Calculated properties

pseudomorphic Al0.25Ga0.75N on GaN(0001), mean line of the regular Al atoms inside the Al0.25Ga0.75N in a stack by PBEsol on HSE06 geometries (remark: one small model of the interface; the alloy is an ordered stand-in; the frozen core made Al's shifts 12% off in test molecules) -> RMS deviation of per-atom initial-state Al 2p shifts from their mean 0.02 eV
0.25 ML O(hcp)/Ru(0001)-(2×2), C atom (bonded to O and Co, and to 3 Ru of the surface; one of 2 alike) of intact adsorbed CoCp(CO)2, surface coverage 0.99 nm⁻² by RPBE ΔSCF on r2SCAN+rVV10 geometries (remark: not checked against measurements) -> C 1s core-level shift relative to C bonded to O and Co in gas-phase CoCp(CO)2, after adding the work function of the adsorbate-free surface -2.13 eV
reaction Al(iPr-amd)Cl* → AlCl* + iPr-amd* on Al/Ni-terminated NiAl(110), iPr-amd: N,N'-diisopropylacetamidinate by harmonic transition-state theory on r2SCAN+rVV10//rev-vdW-DF2 (remark: the same calculation in rev-vdW-DF2 missed its lab check on barriers; the saddle has no imaginary mode on a rigid slab; DFT didn't follow the whole path) -> log10(k1/s⁻¹), forward step, T = 200 °C 1.1, log10(k1/s⁻¹), forward step, T = 300 °C 2.8, log10(k1/s⁻¹), forward step, T = 400 °C 4.0, log10 kb (s⁻¹ per site, unit coverages) at 300 °C 8.3
gas-phase dissociation SnEtCl2 → SnEtCl + Cl by ωB97M-V//ωB97X-D3(BJ) (remark: not checked against measurements) -> bond dissociation energy at 0 K 2.63 eV
beta-Si₃N₄ (0001) (clean surface), reacted SiH4 (split into SiH3 (on N and Si) and H (on Si)), surface coverage 0.67 nm⁻² by r2SCAN on r2SCAN+rVV10 geometries (remark: the surface is metastable, as it has a lower form; other products may be lower) -> adsorbate-induced VL shift vs. the surface before adsorption -0.43 eV
methylated amorphous SiO₂ as a model for SiOCH, with 2.8 Si–CH₃ nm⁻² and 1.4 OH nm⁻², reaction O-H* + AlH3(NMe3) → O-AlH2(NMe3)* + H2 (AlH3(NMe3) = trihydrido(trimethylamine)aluminium), surface cell area 1.45 nm² by optB88-vdW//r2SCAN+rVV10 (remark: not checked against measurements; one patch of a glass that a learned potential made; the slab may have a lower form) -> adsorbed-product state energy with respect to the isolated reactants -2.18 eV, reaction energy from the separated reactants to the separated products -2.11 eV, E_des of the gaseous product 0.07 eV
zinc-blende GeSi (F4̄3m), W interstitial (Wᵢ), ordered approximant, 1×10²⁶ neutral defects/m³ by r2SCAN + T-matrix and Boltzmann transport (remark: this method missed its lab check; the real, disordered material conducts heat much less well) -> kL (T = 200 K) 44.1 W m-1 K-1, kL (T = 400 K) 27.1 W m-1 K-1, kL (T = 600 K) 21.2 W m-1 K-1
pre-reactive complex for the protonolysis reaction Al(CH₃)₂Cl + HCl → Al(CH₃)Cl₂ + CH₄ in the gas phase, spin singlet by PBE0-D3(BJ)//ωB97X-D3(BJ) (remark: not checked against measurements) -> ΔH(298 K) relative to separated reactants -28.9 kJ/mol
single Ir adatom at an A-type step on Ir(111) with Co in every other edge site by r2SCAN+rVV10 (remark: this method missed its lab check on metal adatoms; the adatom is metastable, as it's lower once it enters or rearranges the surface; the added element's arrangement is assumed) -> ΔE_ads at the bottom of the step, from the free atom (negative for exothermic adsorption) -7.037 eV
gaseous In(NMe2)3⁺, doublet, cation of: tris(dimethylamido)indium by ωB97X-D3(BJ) -> minimum center–ligand bond length r(In–N) 1.961 angstrom, center-to-ligand d_max(In–N) 2.235 angstrom, θ_min(N–In–N) 103 degrees, largest angle subtended at In by two N atoms 154 degrees
the gas-phase dissociative ionization e⁻ + SF5Cl → SF4Cl + F⁺ + 2 e⁻ by ωB97M-V//ωB97X-D3(BJ) (remark: not checked against measurements) -> thermodynamic threshold energy at 0 K 21.36 eV
germanium, pair made of a substitutional N atom and a monovacancy (N_Ge–V_Ge), total magnetic moment 0 μB for q = -1 and 1 μB for q = -2 by HSE (remark: the spin is unsure; depends on the cell's size; such energies were too low in their lab check) -> vertical photoluminescence energy for electron capture at charge -1 0.25 eV, vertical optical transition energy for electron ionization at q = -2 0.43 eV, vertical PL energy, valence band hole captured by the defect at q = -2 0.36 eV, Franck-Condon photoionization energy for hole release from charge -1 0.54 eV
one I atom filling a monovacancy 2.2 Å beneath the Nb(110) surface by rev-vdW-DF2 (remark: this method missed its lab check on pure metals) -> I_Nb defect formation energy with chemical potentials fixed by gas-phase HI minus ½ H₂ for I and the elemental solid for Nb 1.48 eV, energy of segregation from the corresponding site 4.6 Å deep to this site (negative if favorable) 0.63 eV
surface reaction Al(C₂H₅)₃* + IrF₆* ⟶ Al(C₂H₅)₃F* + IrF₅* on the Al/Ir-terminated IrAl(110) slab by harmonic transition-state theory on rev-vdW-DF2 (remark: this method missed its lab check on barriers; a bond is so stretched that an adsorbate may be little more than its pieces; the barrier may be far too high, as the path may not begin at the reactant's lowest pose; only an estimate, as no saddle converged) -> log10 kb (s⁻¹ per site, unit coverages) at 300 °C -16.5
BBr3 adsorbed on hydroxylated α-Al2O3(0001), with 15.3 bridging OH per nm², coverage 0.73 per nm², intact by HSE06-D3//r2SCAN+rVV10 (remark: not checked against measurements; a bond of the surface opens) -> Ead (negative values indicate attraction to the surface) -1.85 eV
unsaturated bond on a C atom bonded to three Si atoms, close to the interface of SiO₂ on 4H-SiC(112̄0), 0.8 Å into the 4H-SiC from interface 1, total charge 0, reaction: C• + H2 → C-H + H by r²SCAN (remark: one path at one site in one model; the same calculation in HSE06 missed its lab check) -> activation energy of the forward reaction 0.35 eV, reverse reaction barrier 0.36 eV, energy of reaction (final minus initial state) -0.01 eV
clean W(110), reaction SiMe2(C2H4CF3)(NMe2) → SiMe2(C2H4CF3)* + NMe2* (SiMe2(C2H4CF3)(NMe2) = (dimethylamino)dimethyl(3,3,3-trifluoropropyl)silane), A = 1.13 nm², P = 10 Pa by transition-state theory on optB88-vdW//r2SCAN+rVV10 (remark: r2SCAN+rVV10 missed its lab check on sticking probabilities; a lower path may exist; crowded by its periodic images; the product can fall back, so it assumes a further step that takes 1 s; with estimated vibrations) -> log10 of the site-normalised net rate (s⁻¹) at 150 °C, parallel reactions not considered 1.5, log10 of the site-normalised net rate (s⁻¹) at 250 °C, parallel reactions not considered 0.4, log10 of the site-normalised net rate (s⁻¹) at 350 °C, parallel reactions not considered -0.8, log10 of the site-normalised net rate (s⁻¹) at 450 °C, parallel reactions not considered -2.8
aqueous oxidation of the Si-H bond of Si(OSiH3)2(SiH3)-H (a cluster model of silicon's native oxide) by H2O2, 3 more waters included explicitly, 1 mol dm⁻³ etchant, oxidation proceeds stepwise by r2SCAN-D4/SMD//B3LYP-D4 (remark: this method missed its lab check) -> ΔG of the reactant complex vs. separated reactants (25 °C) 33.7 kJ/mol, relative Gibbs energy of the intermediate adduct (25 °C, separated reactants taken as zero) 60.6 kJ/mol, Gibbs energy at 25 °C of the second activated complex (formation of H–O, scission of Si–H and O–O, transfer of hydrogen) taking the separated reactants as zero 57.3 kJ/mol, ΔGPC relative to isolated reactants (T = 25 °C) -435.3 kJ/mol
orthorhombic (Pca2_1) Hf₀.₅Zr₀.₅O₂(001) ferroelectric capacitor with Mo(110) electrodes at zero bias, 8 cation layers thick, ordered alloy, bcc Mo strained to match the film, abrupt single-domain model, polarization referenced to cubic fluorite, top interface with all outermost cations replaced by Y and 1/2 O removed per outermost cation, polarization pointing away from that interface by PBEsol on r2SCAN+rVV10 geometries (remark: not checked against measurements) -> Δ(E_CBM − EF) at the top interface relative to the stoichiometric termination 1.31 eV
hydrolysis of the Si–N bond in the silicon nitride cluster model SiH(OH)₂-NHSiH₃ by water in aqueous solution, model with 3 extra explicit waters, reacting directly in pure water without forming an adduct by LC-ωPBE-D3(BJ)/SMD//B3LYP-D4 (remark: this method missed its lab check; ωB97M-V's Si-N barriers are far below those from measured etch rates) -> activation free energy at 25 °C (largest rise from the reactants or any earlier minimum) 83.0 kJ/mol, log10(k_Eyring/s⁻¹) per bond at 25 °C in pure water -1.7
surface reaction SiClI₃(a) → SiClI₂(a) + I(a) on the Si termination of hexagonal MoSi₂(101̄1) by harmonic transition-state theory on optB88-vdW//rev-vdW-DF2 (remark: the same calculation in rev-vdW-DF2 missed its lab check on barriers; the surface itself rearranges; the saddle has no imaginary mode on a rigid slab) -> log10 kb (s⁻¹ per site, unit coverages) at 300 °C -1.7
tetragonal BaTiO3 (P4mm), Cr on Ti's site by HSE (remark: the perfect host is probably unstable at 0 K; a further charge may be stable; this method missed its lab check) -> highest stable charge q 2 e, lowest stable defect charge state -1 e
AbA-BcB-CaC-AbA stacked 4-layer WS₂, site order: bottom to top, uppercase = anion by rev-vdW-DF2 with spin-orbit coupling (remark: not checked against measurements) -> mean electrostatic potential at the atomic positions in layer 2 referenced to that in layer 1 (bottom layer counted first) -51.7 mV, mean electrostatic potential at the atomic positions in layer 3 referenced to that in layer 2 (bottom layer counted first) -60.8 mV, mean electrostatic potential at the atomic positions in layer 4 referenced to that in layer 3 (bottom layer counted first) -68.5 mV
Si–C bond cleavage by aqueous OH⁻ in the low-k organosilicate cluster model SiF₃-CH₃, associative pathway, 4 additional explicit waters, etchant concentration 1 mol/L by ωB97M-V/SMD//B3LYP-D4 (remark: this method missed its lab check) -> ΔG of the reactant complex vs. separated reactants (25 °C) 34.3 kJ/mol, Gibbs energy change from the separated reactants to the first intermediate (adduct) at 25 °C -44.9 kJ/mol, relative free energy of TS2 at 25 °C (Si-O bond formation, separated reactants taken as zero) -3.5 kJ/mol, relative Gibbs energy of the adduct INT2 (25 °C, separated reactants as zero) -6.5 kJ/mol, Gibbs energy of the third transition state relative to the separated reactants (Si-C breaks and H transfer, 25 °C) 92.0 kJ/mol, ΔGPC relative to isolated reactants (T = 25 °C) -151.2 kJ/mol
CH₃NN adsorbed on the Pt (111) facet by optB88-vdW//rev-vdW-DF2 (remark: the same calculation in rev-vdW-DF2 missed its lab check) -> formation energy taking CH₄(g), NH₃(g) and H₂(g) as reference states 2.23 eV
low-k organosilicate glass (SiCOH) with a 1:3 CH3:Si ratio (Si₃₀C₁₀O₅₅H₃₀ supercell), reaction Si-O + NH3 → Si-NH2 + H-O of one molecule with one Si-O bond, for one 1.62 Å Si–O bond chosen for its low-energy transition state, attacked Si coordinated by 4 O, leaving O by 2 Si, Si–O–Si angle 122° by PBE0-D3(BJ) on r2SCAN+rVV10 geometries (remark: the same calculation in r2SCAN+rVV10 missed its lab check on reaction energies; the glass is a bond-switching model) -> overall reaction energy from the free gas molecule and guest-free glass to the product (negative if downhill) 0.15 eV
AlN(10-10), with one NH2 on each top Al and one H on each top N, after adsorbing 4.3 HF per nm², 0.93 nm² supercell by r2SCAN+rVV10 -> highest occupied state of the slab's upper half relative to the vacuum level -5.17 eV, conduction band edge of the slab's upper half on the absolute (vacuum) scale -0.82 eV
HZO (Pc), Sc at the Hf position (Sc_Hf), polar orthorhombic phase, Hf and Zr in alternate (001) planes, charge -1, atom: Hf with 7 O at 2.05 to 2.26 Å, 3.5 Å from the defect by r²SCAN -> net Bader charge on Hf in the ground state 2.65 e, shift in the QTAIM atomic charge of Hf from its value in the defect-free crystal -0.01 e
(2×1) Si(001) with H termination everywhere else, band of the Si-Cl stretch of Cl bonded to Si (mixed with the motion of the slab's own bonds; 2 modes per cell) at the reacting site after the step SiH2Cl2(g) → SiH2Cl* + Cl* (at the two atoms of one dimer (bare Si and bare Si)), 2.4 nm² surface cell by GGA-PBEsol (remark: the product may have lower forms) -> d_avg of the bonds involved in the stretching mode 2.077 angstrom
bare Cu(111) versus methylated amorphous SiO₂ (a model of SiOCH), with 2.8 Si-CH₃ and 1.4 OH per nm², initial uptake of tricarbonyl(2,3-dimethylbutadiene)ruthenium after the inhibitor acetic acid (100 Pa; a layer with a one-molecule gap in each cell wherever it stays, which leaves SiOCH with none), precursor partial pressure 10 Pa by transition-state theory on r2SCAN+rVV10 (no better than guessing on published processes) (remark: this method missed its lab check on sticking probabilities; first steps on ideal surfaces, not a film's selectivity; one patch of a glass that a learned potential made; the limits are for a further step that takes 1 s or no time; the slab may have a lower form; this approach missed its lab check on selectivity; uptake on Cu(111) is rough; uptake on SiOCH may be too low) -> lower limit of log_10[R_uptake(Cu(111))/R_uptake(SiOCH)] at 250 °C -10.8, lower limit of log_10[R_uptake(Cu(111))/R_uptake(SiOCH)] at 350 °C -9.2, maximum log10 ratio of uptake rates, Cu(111) over SiOCH, at 250 °C (upper bound) -9.1, maximum log10 ratio of uptake rates, Cu(111) over SiOCH, at 350 °C (upper bound) -6.5
(3-dimethylaminopropyl)dimethylindium adsorbed on hydroxylated wurtzite ZnO(0001), with 5.6 bridging OH per nm², coverage 0.92 × 10¹⁴ cm⁻², molecular state by r2SCAN+rVV10 (remark: not checked against measurements; partly dissociated, with a bond stretched by over 18%; the slab has an unscreened polarization field; a bond of the surface opens) -> Ead (negative values indicate attraction to the surface) -1.94 eV
baddeleyite-type hafnium oxide, Pd at the Hf position (Pd_Hf), total magnetic moment 2 μB for q = +2 and 1 μB for q = +1 by DD-r2SCAN (remark: such values missed their lab check) -> vertical photoluminescence energy for electron capture at charge +2 4.83 eV